Simulation summary

Compound, Space group, Case, Functional, Result
Ti2Ta2O9, Pmmn, -, r2SCAN, bulk modulus 125 GPa
Zn3InAsSe3, Pmm2, temperature: 300, Boltzmann equation in r2SCAN, "mean lattice thermal conductivity in r2SCAN at 300 K 10.6 W/(m K); lattice thermal conductivity in its worst direction at 300 K by the Boltzmann equation in r2SCAN 9.72 W/(m K); ratio of the best direction's lattice thermal conductivity to the worst's at 300 K by the Boltzmann equation in r2SCAN 1.16; mean width of the phonons, as a share of their frequency, at 300 K by the Boltzmann equation in r2SCAN 1.19 %; share of the lattice thermal conductivity that is tunnelling between modes at 300 K by the Boltzmann equation in r2SCAN 1.01 %"
NbIr2B2, Cc, -, r2SCAN, bulk modulus 303 GPa
AuVO3(100), Imma, -, r2SCAN, ionization energy 5.89 eV
GaAlSiO4(011), Pna2_1, -, r2SCAN, surface energy 0.81 J/m2
Ba3AlN3, C2/m, -, r2SCAN, net moment 0.00 μB/atom
pyrite-type zinc disulfide(210), -, -, r2SCAN, surface energy 0.39 J/m2
(NO)(PF6), P-1, -, BSE on r2SCAN, linear dichroism of the O K edge 15.53 Mb; depth of the O K edge's first peak under the conduction band by the Bethe-Salpeter equation 8.1 eV